DFT results

formula  space group  theory  theoretical lowest direct bandgap [eV]
1T-hafnium disulfide  -  HSE06+D3(BJ)  2.769
tetragonal CdSn4Se5  I4/m, #87  HSE06  0.452